Formula & System & Theory & Remark & Reaction energy of the ligand's uptake [eV] \\
\hline
amorphous AlOF & reaction Al* + F* + Al(CH3)3(g) → Al(CH3)* + AlF(CH3)2(g) at a top Al atom (originally bonded to 4 F and 2 O), in a rebuilt form of the surface, 1.39 nm² cell & r2SCAN+rVV10 & not checked against measurements; one site of one small amorphous model & 0.03 \\
AgCl(100) facet & reaction Ag* + Cl* + CH4(g) → Ag(CH3)* + HCl(g) at a top Ag atom (originally bonded to 4 Cl), surface unit cell of 1.81 nm² & HSE06-D3(BJ)//r2SCAN+rVV10 & not checked against measurements; includes a rearrangement of the surface; the whole slab distorted, so it may not be the real surface & 2.14 \\
bare a-Al$_{2}$O$_{3}$ slab & reaction Al* + H(Me2amd)(g) → Al(Me2amd)* + H* (on O) (Me2amd = N,N'-dimethylacetamidinate) at a top Al atom (originally bonded to 3 O), surface unit cell of 1.11 nm² & r2SCAN+rVV10 & not checked against measurements; one patch of a glass that a learned potential made & -2.81 \\
GaF$_{3}$(01$\bar{1}$2) surface at its five-coordinated site & reaction Ga* + F* + Hacac(g) → Ga(acac)* + HF(g) at a top Ga atom (originally bonded to 5 F), surface unit cell of 2.01 nm² & r2SCAN+rVV10 & not checked against measurements & -1.24 \\
α-AlF3(01-12) at its fivefold site & reaction Al* + F* + Hacnac(g) → Al(acnac)* + HF(g) (acnac = 4-iminopent-2-en-2-olate) at a top Al atom (originally bonded to 5 F), 1.92 nm² cell & RPBE//r2SCAN+rVV10 & not checked against measurements & 0.18 \\
HfO$_{2}$($\bar{1}$11) (monoclinic, fluorinated surface, 18.3 F/nm²) & reaction Hf(HCOO)2* + F* + HCOOH(g) → Hf(HCOO)3* + HF(g) at a top Hf atom (originally bonded to already come out onto the surface, 6.3 Å from its site, and has 6 F), after surface restructuring, in a cell of 1.31 nm² & ωB97M-V//r2SCAN+rVV10 & not checked against measurements; the surface has many rebuilt forms, and lower ones may exist; the surface is metastable, as it has a lower form & -0.14 \\
clean (0001)-oriented surface of La$_{2}$O$_{3}$ in the hexagonal phase & reaction La(acac)2* + Hacac(g) → La(acac)3* + H* (on O) at a top La atom (originally bonded to 6 O), surface unit cell of 1.20 nm² & RPBE//r2SCAN+rVV10 & not checked against measurements; a state may be metastable; crowded by its periodic images & -0.35 \\
chlorinated ($\bar{1}$11)-oriented slab of monoclinic HfO$_{2}$ with 9.2 × 10¹⁴ chlorine atoms per cm² & reaction Hf(OCH3)3* + Cl* + CH3OH(g) → Hf(OCH3)4* + HCl(g) at a top Hf atom (originally bonded to 4 O and 3 Cl), surface unit cell of 1.31 nm² & r2SCAN+rVV10 & not checked against measurements; a state may be metastable; includes the strain of a crowded layer; may include a rearrangement of the surface & 0.00 \\
(100) facet of δ-ZnCl$_{2}$ & reaction Zn* + Cl* + HNMe2(g) → Zn(NMe2)* + HCl(g) at a top Zn atom (originally bonded to 4 Cl), surface unit cell of 1.82 nm² & HSE06-D3(BJ)//r2SCAN+rVV10 & not checked against measurements & 0.71 \\
adsorbate-free MgO(100) & reaction Mg* + Hacnac(g) → Mg(acnac)* + H* (on O) (acnac = 4-iminopent-2-en-2-olate) at a top Mg atom (originally bonded to 5 O), surface unit cell of 1.41 nm² & RPBE//r2SCAN+rVV10 & not checked against measurements & 0.16 \\
fluorinated (110) surface of rutile SnO$_{2}$ bearing 9.3 F atoms per nm² & reaction SnH2* + F* + H2(g) → SnH3* + HF(g) at a top Sn atom (originally bonded to 5 O and 1 F), surface unit cell of 1.29 nm² & RPBE//r2SCAN+rVV10 & not checked against measurements; a state may be metastable; sensitive to the slab's thickness & 0.82 \\
bare (10$\bar{1}$0) surface of wurtzite ZnO & reaction Zn(CH3COO)* + CH3COOH(g) → Zn(CH3COO)2* + H* (on O) at a top Zn atom (originally bonded to 3 O), surface unit cell of 1.34 nm² & HSE06-D3(BJ)//r2SCAN+rVV10 & not checked against measurements; a state may be metastable & -1.64 \\
CaF$_{2}$(111) facet & reaction Ca* + F* + HBr(g) → CaBr* + HF(g) at a top Ca atom (originally bonded to 7 F), surface unit cell of 1.52 nm² & r2SCAN+rVV10 & not checked against measurements & -0.27 \\
NiCl2(10-14) with one added NiCl2 unit & reaction Ni* + Cl* + Hacac(g) → Ni(acac)* + HCl(g) at the added Ni atom (originally bonded to 4 Cl), 1.44 nm² cell & ωB97M-V//r2SCAN+rVV10 & not checked against measurements & -0.82 \\
a-HfF$_{4}$ & reaction HfI2* + F* + SiI4(g) → HfI3* + SiFI3(g) at a top Hf atom (originally bonded to 6 F), surface unit cell of 1.39 nm² & rev-vdW-DF2//r2SCAN+rVV10 & not checked against measurements; a state may be metastable; one site of one small amorphous model & 0.13 \\
MgCl2(10-14) & reaction Mg* + Cl* + H2(g) → MgH* + HCl(g) at a top Mg atom (originally bonded to 5 Cl), 1.56 nm² cell & r2SCAN+rVV10 & not checked against measurements & 2.29 \\
Mo(110) with an adatom & reaction Mo(CO)5* + CO(g) → Mo(CO)6* at the added Mo atom (originally bonded to 4 Mo), 1.75 nm² cell & r2SCAN+rVV10 & not checked against measurements; a ligand lies nearer to the terrace than to the adatom; a state may be metastable & -0.05 \\
fluorinated anatase TiO$_{2}$(101) carrying 10.3 F/nm² & reaction Ti(acac)* + F* + Sn(acac)2(g) → Ti(acac)2* + SnF(acac)(g) at a top Ti atom (originally bonded to 4 O and 2 F), surface unit cell of 1.16 nm² & HSE06-D3(BJ)//r2SCAN+rVV10 & not checked against measurements; crowded by its periodic images & 0.08 \\
β-ZrF$_{4}$ (100) surface & reaction ZrBr* + F* + SiBr4(g) → ZrBr2* + SiFBr3(g) at a top Zr atom (originally bonded to 6 F), surface unit cell of 1.54 nm² & rev-vdW-DF2//r2SCAN+rVV10 & not checked against measurements; a state may be metastable & -0.05 \\
LiF(100) facet & reaction Li* + NMe3(g) → Li(NMe3)* at a top Li atom (originally bonded to 5 F), surface unit cell of 1.18 nm² & r2SCAN+rVV10 & not checked against measurements & -0.58 \\
ScF3(100) at its fivefold site & reaction Sc* + F* + Hacac(g) → Sc(acac)* + HF(g) at a top Sc atom (originally bonded to 5 F), 1.62 nm² cell & RPBE//r2SCAN+rVV10 & not checked against measurements & -0.15 \\
LaF$_{3}$(0001) facet & reaction LaI2* + F* + SiI4(g) → LaI3* + SiFI3(g) at a top La atom (originally bonded to 9 F), surface unit cell of 1.33 nm² & ωB97M-V//r2SCAN+rVV10 & not checked against measurements & -0.74 \\
adsorbate-free Cu$_{2}$O(111) & reaction Cu* + Hhfac(g) → Cu(hfac)* + H* (on O) at a top Cu atom (originally bonded to 1 O), surface unit cell of 1.24 nm² & rev-vdW-DF2//r2SCAN+rVV10 & not checked against measurements & -1.22 \\
fluorinated bixbyite In$_{2}$O$_{3}$(111), F areal density 3.4 × 10¹⁴ cm⁻² & reaction InH2* + F* + H2(g) → InH3* + HF(g) at a top In atom (originally bonded to 3 O and 3 F), surface unit cell of 1.78 nm² & HSE06-D3(BJ)//r2SCAN+rVV10 & not checked against measurements; a state may be metastable & 1.35 \\